We ran ωB97M-V/C-PCM//B3LYP-D4 on the reaction Si(OH)$_3$-SiH$_2$SiH$_3$ + H2O (Si-Si cleavage, aqueous, Si cluster model) (3 additional explicit water molecules, pure water, associative mechanism) (remark: this method missed its lab check; in ωB97M-V/SMD it lies below a neighboring minimum, so is no barrier from that side) and found that its ΔG‡(TS1) vs. separated reactants (Si–O formation, 25 °C) is 54.8 kJ mol⁻¹.

When Si-Si scission by OH⁻(aq) (Si model cluster: SiH(SiH$_3$)F-SiH$_3$) (with 3 extra explicit water molecules and 1 M etchant, via an associative route) is calculated with PBE0-D3(BJ)/SMD//B3LYP-D4 (remark: this method missed its lab check), the ΔG(separated reactants → TS1) for Si-O formation with 2 H transfers at 25 °C is 32.2 kJ mol⁻¹.

When the aqueous cleavage of the Ge-O bond of Ge(OH)2F-OSiH3 (a cluster model of SiGe's oxide) by OH⁻ (3 further explicit waters, etchant at 1 mol/L, associative path) is calculated with ωB97M-V/SMD//B3LYP-D4 (remark: this method missed its lab check; no saddle was found, so a constrained structure stands in for it; in ωB97M-V/SMD it lies below a neighboring minimum, so is no barrier from that side), the ΔG‡(TS1) vs. separated reactants (Ge–O formation, 25 °C) is -8.3 kJ mol⁻¹.

We ran DLPNO-CCSD(T)/CBS//B3LYP-D4 plus ωB97M-V/SMD solvation on Si-Si bond oxidation in an aqueous medium with HO$_2$⁻ as the oxidant (silicon represented by a Si(SiH$_3$)F$_2$-SiH$_3$ cluster) (multistep oxidation in 1 M etchant with 2 extra explicit solvent waters) (remark: this method missed its lab check; in ωB97M-V/SMD it lies below a neighboring minimum, so is no barrier from that side) and found that its ΔG‡(TS1) vs. separated reactants (Si–O formation, 25 °C) is 26.3 kJ mol⁻¹.

We ran r2SCAN-D4/SMD//B3LYP-D4 on Sn–O bond cleavage in SnF$_3$-OSn(OH)$_3$ (a cluster model of SnO$_2$) by H$_3$PO$_4$ in aqueous solution (plus 3 explicit H2O, etchant conc. 1 M, route beginning with attachment of the incoming group to the metal) (remark: this method missed its lab check; no saddle was found, so a constrained structure stands in for it; includes the metal's uptake of water; the metal may hold too few waters; forms with a further bridge, which can be much lower, were left out) and found that its ΔG‡(TS1) vs. separated reactants (Sn–O formation, 25 °C) is -132.7 kJ mol⁻¹ and its Gibbs free energy of TS2 (Sn–O bond cleavage) relative to the separated reactants at 25 °C is -126.8 kJ mol⁻¹.

When the aqueous cleavage of the Si-N bond of SiF3-NHSiH3 (a cluster model of silicon nitride) by water (4 further explicit waters, in pure water, associative path) is calculated with LC-ωPBE-D3(BJ)/SMD//B3LYP-D4 (remark: this method missed its lab check; no saddle was found, so a constrained structure stands in for it), the ΔG‡(TS1) vs. separated reactants (Si–O formation, 25 °C) is 26.7 kJ mol⁻¹ and the relative Gibbs energy of TS4 (Si-N bond breaking, 25 °C, separated reactants set to zero) is 0.4 kJ mol⁻¹.

When the aqueous SiF$_3$-OSi(OH)$_3$ + OH⁻ reaction (Si–O cleavage, SiO$_2$ cluster model) (with 4 extra explicit water molecules and 1 M etchant, via an associative route) is calculated with ωB97M-V/SMD//B3LYP-D4 (remark: this method missed its lab check; the vibrations don't confirm a saddle), the ΔG‡(TS1) vs. separated reactants (Si–O formation, 25 °C) is -23.3 kJ mol⁻¹.

When the aqueous cleavage of the In-O bond of In(OH)2(H2O)-OZn(OH)(H2O)2 (a cluster model of an oxide of In, Ga, Zn or Sn, such as IGZO or ITO) by oxalic acid (plus 3 explicit H2O, etchant conc. 1 M, route beginning with attachment of the incoming group to the metal) is calculated with LC-ωPBE-D3(BJ)/SMD//B3LYP-D4 (remark: this method missed its lab check; includes the metal's uptake of water; the metal may hold too few waters; forms with a further bridge, which can be much lower, were left out), the ΔG‡(TS1) vs. separated reactants (In–O formation, 25 °C) is -57.2 kJ mol⁻¹, the G$_{rel}$ of the 1st intermediate (intact bond, new metal-bound group other than H2O, T = 25 °C, referenced to separated reactants) is -82.5 kJ mol⁻¹, the Gibbs free energy of TS2 (In–O bond formation) relative to the separated reactants at 25 °C is -80.0 kJ mol⁻¹, the Gibbs energy of the 2nd intermediate with respect to the infinitely separated reactants at 25 °C (bond retained, new group other than water coordinated to the metal) is -110.2 kJ mol⁻¹ and the G(TS3, In-O breaking + H transfer) − G(separated reactants) at 25 °C is -63.2 kJ mol⁻¹.

We ran LC-ωPBE-D3(BJ)/SMD//B3LYP-D4 on the aqueous cleavage of the Ge-O bond of Ge(GeH3)3-OGeH3 (a cluster model of germanium's native oxide) by HF (3 further explicit waters, etchant at 1 mol/L, associative path) (remark: this method missed its lab check; no saddle was found, so a constrained structure stands in for it) and found that its ΔG‡(TS1) vs. separated reactants (Ge–F formation, 25 °C) is 63.4 kJ mol⁻¹ and its Gibbs free energy of TS2 (Ge–O bond cleavage) relative to the separated reactants at 25 °C is 23.0 kJ mol⁻¹.

When the aqueous cleavage of the Ge-Ge bond of Ge(OGeH3)(GeH3)2-GeH3 (a cluster model of germanium under its native oxide) by water (3 additional explicit water molecules, pure water, associative mechanism) is calculated with ωB97M-V/C-PCM//B3LYP-D4 (remark: this method missed its lab check; in ωB97M-V/SMD it lies below a neighboring minimum, so is no barrier from that side), the free energy of TS1 (Ge–O formation with H transfer) relative to the isolated reactants at 25 °C is 133.1 kJ mol⁻¹ and the free energy of the third activated complex (H transfer) relative to the sum of the individual reactant free energies at 25 °C is 133.4 kJ mol⁻¹.

We ran PBE0-D3(BJ)/SMD//B3LYP-D4 on HF$_2$⁻ etching of the Si–As bond of SiF$_3$–AsH$_2$ in water, a cluster representation of arsenic-doped silicon (with 3 extra explicit water molecules and 1 M etchant, via an associative route) (remark: this method missed its lab check; no saddle was found, so a constrained structure stands in for it) and found that its ΔG‡(TS1) vs. separated reactants (Si–F formation, 25 °C) is 34.4 kJ mol⁻¹.

When the wet-chemical oxidation of the germanium–silicon bond in Ge(OH)F$_2$–SiH$_3$ (SiGe cluster model) by aqueous peracetic acid (multistep oxidation in 1 M etchant with 3 extra explicit solvent waters) is calculated with ωB97M-V/C-PCM//B3LYP-D4 (remark: this method missed its lab check; no saddle was found, so a constrained structure stands in for it), the Gibbs energy of the first transition state relative to the separated reactants (Si-O forms, Ge-Si breaks and 2 H transfers, 25 °C) is 35.9 kJ/mol.

When reaction of Sn(OH)$_3$-OIn(OH)$_2$(H$_2$O) with H$_3$PO$_4$ in water breaking the Sn-O bond (cluster model of an In, Ga, Zn or Sn oxide such as IGZO or ITO) (plus 3 explicit H2O, etchant conc. 1 M, route beginning with attachment of the incoming group to the metal) is calculated with PBE0-D3(BJ)/SMD//B3LYP-D4 (remark: this method missed its lab check; includes the metal's uptake of water; the metal may hold too few waters; forms with a further bridge, which can be much lower, were left out), the ΔG‡(TS1) vs. separated reactants (Sn–O formation, 25 °C) is -73.2 kJ mol⁻¹, the Gibbs energy of the 2nd intermediate with respect to the infinitely separated reactants at 25 °C (bond retained, new group other than water coordinated to the metal) is -91.1 kJ mol⁻¹ and the G$_{rel}$ of the 3rd TS (Sn-O bond-breaking step, T = 25 °C, zero at isolated reactants) is -77.1 kJ mol⁻¹.

When the aqueous SiF$_3$-OSi(OH)$_3$ + HF$_2$⁻ reaction (Si–O cleavage, SiO$_2$ cluster model) (with 2 extra explicit water molecules and 1 M etchant, via an associative route) is calculated with r2SCAN-D4/SMD//B3LYP-D4 (remark: this method missed its lab check; the vibrations don't confirm a saddle), the ΔG‡(TS1) vs. separated reactants (Si–F formation, 25 °C) is 1.7 kJ mol⁻¹.

We ran r2SCAN-D4/SMD//B3LYP-D4 on Si–H bond cleavage in the silicon cluster model Si(SiH$_3$)$_2$F-H by NH$_2$O⁻ in aqueous solution (with 3 extra explicit water molecules and 1 M etchant, via an associative route) (remark: this method missed its lab check; no saddle was found, so a constrained structure stands in for it) and found that its free energy of TS1 (Si–O formation with H transfer) relative to the isolated reactants at 25 °C is 26.0 kJ mol⁻¹.